{"compound": "Sb2Sc2SeS3Te2", "space_group": "Cm", "method": "PBE0", "remark": "doubtful: it includes the strain energy of another functional's geometry", "ΔE_mix vs. Cm SbScSe2Te and Cm SbScS2Te [meV atom⁻¹]": 18.61}